1. dissociation of adsorbed N2H4 into adsorbed NH2NH and H on Ru(0001) with 1.9 preadsorbed Cp ligands per nm², supercell area of 1.59 nm²: harmonic transition-state theory on RPBE//rev-vdW-DF2 (remark: any barrier to entering the layer is left out) log10 of the reaction probability per collision from the gas (300 °C, if the layer doesn't block it) -7.9
2. gas-phase dissociative ionization e⁻ + ScCl3(NCMe) → ScCl2(NCMe) + Cl⁺ + 2 e⁻, NCMe: acetonitrile: B2GP-PLYP-D3(BJ)//ωB97X-D3(BJ) (remark: not checked against measurements) thermochemical threshold energy at 0 K 18.00 eV
3. amorphous mixed oxide of indium, gallium and zinc in the atomic proportions 3:2:1, In atom (with a share of the trapped electrons; neighbours O at 2.21, 2.25, 2.33 and 2.35 Å; nearest metal Ga at 3.17 Å; 1.75 Å from the defect) at an O vacancy (charge 0; the missing O was bonded to 2 In and 1 Ga; nearest metals In at 1.8 Å, In at 2.3 Å, Ga at 2.6 Å, Ga at 3.0 Å and Ga at 3.3 Å): HSE06 ΔSCF on r²SCAN geometries (remark: not checked against measurements; a learned potential made the glass; it may ionize in a larger cell) core-level In 3d binding-energy shift (relative to its element's mean in the defect-free film) -1.20 eV
4. bare tungsten(110), MoCl5 adsorbed on a full inhibitor layer of diethyl disulfide (bound by Et2S2 → 2 C2H5S*; 2.7 per nm²), cell footprint 1.48 nm², gas pressure set to 10 Pa: transition-state theory on r²SCAN+rVV10 (remark: not checked against measurements; the inhibitors move aside, over an unknown barrier; with estimated vibrations) log10 of the equilibrium fractional coverage by the intact molecule, ignoring reactions (400 °C) 0.0
5. YPtSi in Pnma, r2SCAN structure, axes b < a < c: LAK ballistic conductance per area (across the (001) plane) 0.367 ×10¹⁵ S/m², ballistic conductance per area (across the (100) plane) 0.372 ×10¹⁵ S/m², ballistic conductance per area (across the (010) plane) 0.587 ×10¹⁵ S/m², ballistic conductance per area (across the (110) plane) 0.533 ×10¹⁵ S/m², ballistic conductance per area (across the (101) plane) 0.370 ×10¹⁵ S/m², ballistic conductance per area (across the (011) plane) 0.552 ×10¹⁵ S/m²
6. hydroxylated α-cristobalite SiO2(101) (single silanols, 4.9 OH/nm²), surface O atom (bonded to Si, and to Si of the adsorbate; 0.4 Å below the adsorbate-free surface's top heavy atom) beside the adsorbed product of the step O-SiCl3* + H2O → O-SiCl2(OH)* + HCl (earlier: SiCl4 binds at O-H and loses Cl as HCl), adsorption density 0.61 nm⁻²: r²SCAN ΔSCF on r²SCAN+rVV10 geometries (remark: its lab check passed, but had no case like this; the product may have lower forms) core-level O 1s binding energy (from the vacuum level of the adsorbate-free surface, calibrated to one measured line) 538.18 eV, core-level O 1s binding-energy shift (relative to the substrate's own line) 0.20 eV, initial-state part of the O 1s shift (relative to the substrate's own line) 0.22 eV, final-state (screening) part of the O 1s shift (relative to the substrate's own line) -0.02 eV
7. the reaction CH2CH* → C2H2* + H* on Sc/Si-terminated ScSi(010) (axes c < a < b): harmonic transition-state theory on rev-vdW-DF2 (remark: this method missed its lab check on barriers; the program warned about an electronic state) log10 of the backward rate constant in s⁻¹ (300 °C, per site at unit coverages) 4.3
8. an isolated pair of neutral Br and Os atoms, lowest electronic state found, classical scattering by the repulsive part of the potential, by centre-of-mass energy: scalar-relativistic LDA (remark: not checked against measurements) momentum-transfer cross section (at 100 eV) 4.76 Å², momentum-transfer cross section (at 300 eV) 3.15 Å², momentum-transfer cross section (at 1000 eV) 1.79 Å², momentum-transfer cross section (at 3000 eV) 0.995 Å²
9. Si3N4(0001) (β phase, NH2: 6.0 nm⁻², NH: 6.0 nm⁻²), surface Si atom (bonded to 3 N, and to C of the adsorbate; 1.4 Å below the adsorbate-free surface's top heavy atom) beside reacted CO (turned into CH2NO (with NH2 from the slab, on Si)), adsorption density 0.67 nm⁻²: r²SCAN+rVV10 (remark: other products may be lower) shortest bond length Si-N 1.70 Å, longest bond length Si-N 1.73 Å, bond length Si-C (to the adsorbate) 1.94 Å
10. Pd (palladium) in No. 225, C interstitial, in 1 bar CH4 + 1 bar H2, provided no compound precipitates: r2SCAN meta-GGA (remark: this method missed its lab check on heats of solution; run without spin, though r2SCAN would give the crystal moments) log10 of the solubility in C atoms per host atom (100 °C) -12.6, log10 of the solubility in C atoms per host atom (400 °C) -4.6
11. PH2 adsorbed on Si-terminated PtSi(011) (axes b < a < c): rev-vdW-DF2 net Bader charge on the adsorbate -0.37 e, work function change on adsorption (one adsorbate per 1.58 nm²) -0.07 eV, highest harmonic wavenumber of the adsorbate 2294 cm-1
12. isolated neutral Na–Lu diatomic system, lowest state found, E(AB) − E(A) − E(B): scalar-relativistic Hartree-Fock (remark: not checked against measurements) interaction energy (0.6 Å apart) 621.1 eV, interaction energy (0.7 Å apart) 355.5 eV, interaction energy (0.8 Å apart) 215.9 eV, interaction energy (0.9 Å apart) 139.0 eV, interaction energy (1 Å apart) 93.35 eV, interaction energy (1.1 Å apart) 63.70 eV